Simulation summary

At the PBE level, the (11-20) surface of BaHfS3 (P3m1) (8.9 Å film) shows a CBM depth below vacuum of 2.5 eV.
At the LDA level, a nanosheet of ScGe2SbSe5 (No. 156) (1 ML) (remark: doubtful) shows a CBM depth below vacuum of 4.4 eV.
At the revTPSS level, a nanosheet of 3R-MoSe2 (No. 160) (thickness of 2 layers) (remark: doubtful) shows a CBM depth below vacuum of 3.9 eV.
At the HSE06@PBE level, a nanosheet of CdI2-type MgI2 (No. 164) (thickness of 2 layers) shows a CBM depth below vacuum of 2.4 eV.
According to PBEsol, a (010) slab of CdZn4S4Te (No. 160) (slab thickness = 6.0 Å) has a CBM depth below vacuum of 3.6 eV.
According to HSE06, a neutral P-on-Ti antisite in a sheet of TiPBr (36-atom cell) (remark: doubtful) has a CBM depth below vacuum of 4.3 eV.
According to PBE, a (110) slab of monoclinic Ga2O3 (slab thickness = 6.0 Å) has a CBM depth below vacuum of 5.0 eV. As measured, Ga2O3 (C2/m) has an electron affinity of 4 eV.
At the PBE level, a (110) slab of antifluorite Mg2Pb (slab thickness = 4.9 Å) shows a CBM depth below vacuum of 3.4 eV.
According to rev-vdW-DF2, a nanosheet of PbI2 (lead iodide) (No. 64) (thickness of 3 layers) has a CBM depth below vacuum of 4.1 eV.
At the RPBE level, the (11-20) surface of InBP2 (R3m) (5.5 Å film) shows a CBM depth below vacuum of 4.0 eV.
According to PBE, a (100) slab of o-HfO2 (No. 29) (slab thickness = 5.3 Å) has a CBM depth below vacuum of 3.1 eV. Experiment gives HfO2 (phase not stated) an electron affinity of 2.7 eV.
According to LAK, a nanosheet of SnSSe (No. 8) (1 ML) (remark: doubtful) has a CBM depth below vacuum of 5.0 eV.